Formula  Space group  Case  Functional  Transition level ε(+1/0) measured from the VBM [eV]  Donor ionization energy (+1/0) [eV]
InAlAs2  R3m  Ce on In's site  r²SCAN+rVV10 with HSE06 band edges  0.07  1.32